Calculated properties

Formula, Symmetry, System, Method, ΔH_f [eV atom⁻¹], lab value
intermetallic Sr2CuAl7, P-4m2, -, r²SCAN+rVV10, -0.25, -
β-TeO3, -, spin polarization neglected, HSE, -0.78, TeO3 (R-3c): formation enthalpy = -348 kJ/mol (298 K)
copper cadmium zinc oxide (Cu16Cd7ZnO32), I-4, -, GGA-PBEsol, -0.73, -
GaAlSb2, P-4m2, -, r²SCAN, -0.25, -
RbErZnTe3, Cmcm, -, r²SCAN+rVV10, -1.27, -
Pd14Ru2NTe16, Amm2, no spin, r²SCAN, -0.24, -
SbTe7S16, R-3m, -, HSE06+D3, 0.12, -
intermetallic ScIn, P4/mmm, -, r²SCAN, -0.56, -
PbBi2Po2S2, R-3m, -, r²SCAN+rVV10, -0.38, -
intermetallic MnCo3Ga2, P4/nmm, -, r²SCAN, -0.22, -
intermetallic Sc2Ir3Al, Cmmm, -, GGA-PBEsol, -0.97, -
plutonium niobium oxide (PuNbO4), C2/c, -, HSE, -3.18, -